DFT results

PBEsol gives rhombohedral Pb₅S₃Se₂ (R3̄m) a formation energy of -0.55 eV/atom. HSE06 gives orthorhombic HgV₂O₆ (Amm2) a formation energy of -1.87 eV/atom. LDA gives cubic CdY₃N (Pm3̄m) a formation energy of -1.06 eV/atom. PBEsol predicts that K2InBiI5Br (P1) has a formation energy of -1.07 eV/atom. PBEsol gives monoclinic B₂Al₂PSb₂As (C2) a formation energy of 0.11 eV/atom. LAK gives tetragonal LaNiGa₃ (I4̄m2) (remark: doubtful: it includes the strain energy of another functional's geometry) a formation energy of -0.57 eV/atom. PET-OMAD-S (machine-learned potential) gives Zn4SSe2Te (Pmm2) a formation energy of -0.62 eV/atom. r²SCAN+SOC gives Cu10SnGe (C2/m) a formation energy of 0.04 eV/atom.